monolayer α-In2Se3 (tetrahedral side down) sliding over monolayer α-In2Se3 (tetrahedral side up) from the AcBbA BcCaB to the AcBbA CaAbC configuration, under a vertical pressure of 0.5 GPa, sites lettered from the bottom, anions in capitals | rev-vdW-DF2 (remark: not checked against measurements) | monolayer 2D elastic constant C11: 66.2 N/m | monolayer 2D elastic constant C12: 25.6 N/m